Simulation summary

At the r2SCAN meta-GGA level, Ta15C13 in C2/m shows a bulk modulus B of 295 GPa.

According to r²SCAN+U, K3Li6BaMn2O8 in C2/c has a bulk modulus B of 56 GPa.

According to r²SCAN+rVV10, the GeS2(100) surface in Ibam has a surface energy per unit area of 0.13 J m⁻².

According to r²SCAN+rVV10, La3ZnAlSeS6 in P6_3 has a magnetic moment of 0.00 μB/atom.

According to r2SCAN meta-GGA, Na2Mg2Zr6In2N3 in P-3m1 has an average surface energy γ_avg of the Wulff particle of 0.68 J m⁻², a proportion of the equilibrium particle surface occupied by the dominant facet type of 60 %, a particle flatness (Wulff model) of 2.83, a particle elongation (Gibbs–Wulff construction) of 1, a sphericity of the equilibrium crystal shape of 0.74 and a ΔEf (5 nm particle) of -0.760 eV/atom.

According to r²SCAN+D4, AcTe3 in Cmcm has a mass per unit volume of 7.37 g/cm^3, an energy above the convex hull of competing phases of 16 meV/atom and a Fermi-level density of states of 0.20 per eV per atom.

According to r2SCAN meta-GGA, the Pt2CuB(201) surface in Pnma has a surface energy per unit area of 1.56 J m⁻².

At the r2SCAN meta-GGA level, La2MgSi2 in Cmmm shows an average energy of a set of vacancies of 1.83 eV.